Simulation summary

r2SCAN run on CuPd [#221], in tension along [111], other stresses relaxed (remark: past the first instability in r2SCAN) finished: shortest Cu–Pd bond length at peak stress among bonds present in the unstrained crystal = 2.54 Å, longest Cu-Pd distance at maximum stress among pairs that are neighbours in the undeformed lattice = 3.10 Å, shortest interatomic distance d(Cu–Cu) at the highest stress for pairs that were neighbours before straining = 3.1 Å, longest Cu–Cu bond length at peak stress (bonds as defined in the unstrained crystal) = 3.10 Å, shortest interatomic distance d(Pd–Pd) at the highest stress for pairs that were neighbours before straining = 3.1 Å, longest Pd–Pd bond length at peak stress (bonds as defined in the unstrained crystal) = 3.10 Å